Pb3Sn2S4Se in I4mm, #107, (100) surface, 4.2 Å film by HSE06 → calculated Eg^dir 2.230 eV